Simulation summary

crystal  symmetry  case  method  remark  result  observed
magnesium oxide  -  Co_Mg center, 1/27 substitution  mBJ  doubtful: the run may have ended in a false, metastable or unconverged electronic or spin state  calculated widest gap near the Fermi level 4.076 eV; calculated gap between filled and empty levels 0.000 eV  undoped MgO (Fm-3m): band gap = 7.7 eV (approximate)
Mn2Cr3AlSe8  R-3m  neutral Mn_Cr center, pure-element reservoirs, 28-atom supercell  HSE06 hybrid DFT  doubtful: it includes the strain energy of another functional's geometry  formation energy 0.8 eV  -